DFT results

formula & case & functional & remark & result \\
\hline
(010) 180° DW in polar Pca21-phase HfO2 & with the tetragonal pattern reversed and the polar layers shifted by half a cell, strained across the polar axis by 0% along a and +1.5% along b & r²SCAN+rVV10 & not checked against measurements & polarization change across the domain wall, O staying in its cation tetrahedron 103.8 μC/cm²; expansion across the domain wall 4 pm \\
180° wall between polar domains on the (31-40) plane of wurtzite CuI & IDB* structure, kink-kink separation 3.5 cells, kink-mediated wall motion using the existing kinks, ε_biax = -3% (⊥ polar axis) & DFT-PBEsol & not checked against measurements & polarization jump across the domain wall 58.6 μC/cm² \\
(100) 180° DW in polar Pca21-phase Hf0.5Zr0.5O2 & with the tetragonal pattern kept and the polar layers in register, cations ordered in planes that alternate along c & r²SCAN+rVV10 & not checked against measurements & polarization change across the domain wall, O staying in its cation tetrahedron 107.8 μC/cm²; expansion across the domain wall 2 pm \\
(110) 180° DW in polar Pca21-phase ZrO2 & a twin that exchanges a and b, by the operation (b,-a,-c) & r²SCAN+rVV10 & not checked against measurements & polarization change across the domain wall, O staying in its cation tetrahedron 107.4 μC/cm²; expansion across the domain wall 7 pm \\
180° (10-10) wall in R3c-structured LiNbO3 & the X wall & r²SCAN+rVV10 & not checked against measurements & polarization jump across the domain wall 165.4 μC/cm²; expansion across the domain wall 0 pm; largest Bloch-like polar displacement in the wall 0.000 Å \\